Computed values

| formula | space group | system | method | remark | result |
|---|---|---|---|---|---|
| Ga4B3As7 | No. 160 | (0001) in-plane biaxial strain of -1% | r2SCAN | - | energy difference ΔE with respect to the unstrained lattice 2.424 meV per atom; half-trace of the in-plane stress tensor (compression negative) -2.102 GPa |
| Ir3Co | I4/mmm | +2% uniaxial strain along [001] | MACE-MPA-0 (machine-learned potential) | - | energy difference ΔE with respect to the unstrained lattice 6.931 meV per atom; longitudinal stress in uniaxial tension (+) or compression (−) 8.119 GPa |
| ordered InAs0.875Sb0.125 | No. 146 | uniaxial strain ε = -1.5% along [11-20] | PBEsol | - | energy difference ΔE with respect to the unstrained lattice 1.292 meV per atom; longitudinal stress in uniaxial tension (+) or compression (−) -1.034 GPa |
| Cd6S2Se3Te | No. 8 | (001) in-plane biaxial strain of +0.8% | PBEsol | - | energy difference ΔE with respect to the unstrained lattice 0.622 meV per atom; half-trace of the in-plane stress tensor (compression negative) 0.460 GPa |
| SnSb2Te4 | No. 166 | uniaxial strain ε = -1.5% along [1-100] | r²SCAN+rVV10 | - | energy difference ΔE with respect to the unstrained lattice 1.316 meV per atom; longitudinal stress in uniaxial tension (+) or compression (−) -0.845 GPa |
| WAl5 | No. 155 | (10-10) in-plane biaxial strain of -2% | EAM (force field) | - | energy difference ΔE with respect to the unstrained lattice 5.397 meV per atom; half-trace of the in-plane stress tensor (compression negative) -2.430 GPa |
| SrAg4Zn | No. 187 | (0001) in-plane biaxial strain of +2% | rMS-RPBEl | - | energy difference ΔE with respect to the unstrained lattice 4.763 meV per atom; half-trace of the in-plane stress tensor (compression negative) 1.938 GPa |
| ilmenite-type zinc metasilicate | No. 148 | uniaxial strain ε = +2.4% along [0001] | r2SCAN | - | energy difference ΔE with respect to the unstrained lattice 4.423 meV per atom; longitudinal stress in uniaxial tension (+) or compression (−) 6.729 GPa |
| Pd2Si | P-62m | +1.5% uniaxial strain along [11-20], other dimensions held | SevenNet-0 (machine-learned potential) | - | energy difference ΔE with respect to the unstrained lattice 2.019 meV per atom; longitudinal stress in uniaxial tension (+) or compression (−) 2.889 GPa |
| Cs2CaZn2S4 | No. 12 | uniaxially strained by +2% along [010], zero transverse strain | r2SCAN | - | energy difference ΔE with respect to the unstrained lattice 2.199 meV per atom; longitudinal stress in uniaxial tension (+) or compression (−) 1.290 GPa |
| NiCu6 | C2/m | +1.5% uniaxial strain along [010], other dimensions held | SevenNet-l3i5 (machine-learned potential) | - | energy difference ΔE with respect to the unstrained lattice 1.833 meV per atom; longitudinal stress in uniaxial tension (+) or compression (−) 3.285 GPa |
| SnGe2C3Si2 | No. 1 | (001) in-plane biaxial strain of +2.4% | r2SCAN | - | energy difference ΔE with respect to the unstrained lattice 12.87 meV per atom; half-trace of the in-plane stress tensor (compression negative) 5.886 GPa |
| Cd2Ge3O8 | No. 12 | uniaxial strain ε = -2.4% along [100] | r2SCAN | - | energy difference ΔE with respect to the unstrained lattice 3.918 meV per atom; longitudinal stress in uniaxial tension (+) or compression (−) -4.396 GPa |
| SnC9Si2 | No. 115 | uniaxial strain ε = +2.4% along [110] | PET-MAD-S 1.6 (machine-learned potential) | - | energy difference ΔE with respect to the unstrained lattice 5.908 meV per atom; longitudinal stress in uniaxial tension (+) or compression (−) 9.505 GPa |
| MgCdAgInS4 | Cm | +1.8% shear strain between [001] and [010] | PET-MAD-S 1.6 (machine-learned potential) | - | energy difference ΔE with respect to the unstrained lattice 0.307 meV per atom; shearing stress (τ) 0.243 GPa |
| NaFeAlH6 | No. 149 | (0001) in-plane biaxial strain of +0.75% | PBEsol | - | energy difference ΔE with respect to the unstrained lattice 0.399 meV per atom; half-trace of the in-plane stress tensor (compression negative) 1.307 GPa |
| Ta2Ru4CoNi | P4/mmm | -1% uniaxial strain along [001] | PBEsol | doubtful | energy difference ΔE with respect to the unstrained lattice 0.852 meV per atom |
| Ca2GeS4 | No. 11 | uniaxial strain ε = -1.2% along [001] | r2SCAN | - | energy difference ΔE with respect to the unstrained lattice 0.835 meV per atom; longitudinal stress in uniaxial tension (+) or compression (−) -0.897 GPa |
| β-mercuric sulfide | No. 216 | uniaxial strain ε = -2.4% along [111] | r2SCAN | - | energy difference ΔE with respect to the unstrained lattice 2.815 meV per atom; longitudinal stress in uniaxial tension (+) or compression (−) -1.427 GPa |
| ScHfCoNi | F-43m | +1.12% shear strain between [001] and [110] | MACE-MPA-0 (machine-learned potential) | - | energy difference ΔE with respect to the unstrained lattice 0.304 meV per atom; shearing stress (τ) 0.553 GPa |
| NaMgSb | No. 129 | uniaxial strain ε = -1% along [110] | PET-OMAD-S+D3(BJ) (machine-learned potential) | - | energy difference ΔE with respect to the unstrained lattice 0.363 meV per atom; longitudinal stress in uniaxial tension (+) or compression (−) -0.458 GPa |
| VCo3 | No. 221 | +2.4% biaxial (001) strain at constant perpendicular cell length | MEAM (force field) | - | energy difference ΔE with respect to the unstrained lattice 15.49 meV per atom; half-trace of the in-plane stress tensor (compression negative) 8.760 GPa |
| Ni5Cu | No. 187 | (0001) in-plane biaxial strain of +1.5% | LDA | - | energy difference ΔE with respect to the unstrained lattice 6.540 meV per atom; half-trace of the in-plane stress tensor (compression negative) 6.165 GPa |
| FeNi9Cu2 | No. 123 | uniaxial strain ε = +1.2% along [001] | EAM (force field) | - | energy difference ΔE with respect to the unstrained lattice 0.583 meV per atom; longitudinal stress in uniaxial tension (+) or compression (−) 1.427 GPa |
| Cs3AuGe4 | No. 59 | uniaxial strain ε = -1% along [010] | PBEsol | - | energy difference ΔE with respect to the unstrained lattice 0.246 meV per atom; longitudinal stress in uniaxial tension (+) or compression (−) -0.213 GPa |
| InSc2Al4N7 | No. 160 | (0001) in-plane biaxial strain of -2% | PET-MAD-S 1.6 (machine-learned potential) | - | energy difference ΔE with respect to the unstrained lattice 11.94 meV per atom; half-trace of the in-plane stress tensor (compression negative) -8.031 GPa |
| Na3TeF | No. 221 | (001) in-plane biaxial strain of +1.5% | PET-MAD-S 1.6+D3(BJ) (machine-learned potential) | - | energy difference ΔE with respect to the unstrained lattice 2.494 meV per atom; half-trace of the in-plane stress tensor (compression negative) 1.352 GPa |
| LaNiO3 | R-3c | +1.2% uniaxial strain along [1-100] | SevenNet-0 (machine-learned potential) | - | energy difference ΔE with respect to the unstrained lattice 0.505 meV per atom; longitudinal stress in uniaxial tension (+) or compression (−) 1.353 GPa |
| In4Al3P5As2 | No. 160 | uniaxial strain ε = +1% along [11-20] | PBEsol | - | energy difference ΔE with respect to the unstrained lattice 0.689 meV per atom; longitudinal stress in uniaxial tension (+) or compression (−) 0.932 GPa |
| ordered Ta0.25Nb0.75Ni2 | No. 156 | (10-10) in-plane biaxial strain of +0.5% | PET-OMAD-S (machine-learned potential) | - | energy difference ΔE with respect to the unstrained lattice 0.589 meV per atom; half-trace of the in-plane stress tensor (compression negative) 1.525 GPa |
| PbGeSi | No. 164 | (0001) in-plane biaxial strain of +2.4% | r2SCAN | doubtful | energy difference ΔE with respect to the unstrained lattice 5.472 meV per atom |
| Ti2Tl3 | No. 43 | under +2.4% shear between [001] and [010] | SevenNet-l3i5 (machine-learned potential) | - | energy difference ΔE with respect to the unstrained lattice 0.605 meV per atom; shearing stress (τ) 0.367 GPa |